Hf0.5Zr0.5O2 in the antipolar Pbca structure with a cation-site Ce doping level of 6.25%, epitaxially strained to the (001) plane of the polar phase at +3% biaxial strain, in its own lowest-energy orientation, single Hf15Zr15Ce2O64 SQS by HSE06 on r2SCAN+rVV10 geometries (remark: not checked against measurements) -> highest occupied energy level vs. that of the ferroelectric Pca2_1 film, aligned on the anions -0.07 eV, ΔEC relative to the polar Pca21 film (aligned at the anions) 0.08 eV